Computed values

When stannite Cu2HgSiTe4 (I-42m) (uniaxial [100] strain of +1.6%) is calculated with GW (G0W0 from r2SCAN), the calculated band-gap energy is 0.4 eV. We ran HSE06+D3(BJ) on VMoS4 (Pm) (on the lattice of ZrMoS4) and found that its calculated band-gap energy is 0.0 eV. We ran HSEsol+SOC on Mg2Zn3Se4Te (Imm2) and found that its calculated band-gap energy is 2.0 eV. We ran DFT (r2SCAN) on In6P5As (Pmm2) and found that its calculated band-gap energy is 0.8 eV. We ran hybrid DFT (HSE06) on Ba2SiS4 (Ama2) (at the lattice parameters of Sr2SiS4) and found that its calculated band-gap energy is 4.0 eV. We ran DD-PBE0+SOC on Cd5S2Se2Te (I-4m2) and found that its calculated band-gap energy is 1.2 eV. When CaCu2As2 (P-3m1) is calculated with DFT-LDA, the calculated band-gap energy is 0.0 eV. We ran B3PW91 on In2SeS (P2/m) and found that its calculated band-gap energy is 2.3 eV. When InAl2GaBAs5 (Cm) (+1% (001) biaxial strain) is calculated with DFT (PBEsol), the calculated band-gap energy is 0.5 eV. When TaPd3 (Pmmn) (at the lattice parameters of TaNi3) is calculated with PBEsol+SOC, the calculated band-gap energy is 0.0 eV. When half-Heusler YPdSb (-1.2% (001) biaxial strain) is calculated with optB86b-vdW, the calculated band-gap energy is 0.2 eV. We ran HSE03 on AgInSe2O8 (C2/m) and found that its calculated band-gap energy is 2.8 eV.